Calculated properties

Crystal; Symmetry; Method; Remark; Result
TaFeSi; Pnma; DFT (r2SCAN); -; bulk modulus B 196 GPa
scandium palladium gallium silicide (Sc2Pd4GaSi); Amm2, #38; DFT (r2SCAN); metallic, and in good metals electrons carry most of the heat; "bulk/shear modulus ratio 2.62; longitudinal wave speed c_L 5.24 km/s; transverse speed of sound 2.64 km/s; v_m 2.96 km/s; θ_D 348 K; κ_ph,min 0.91 W m-1 K-1"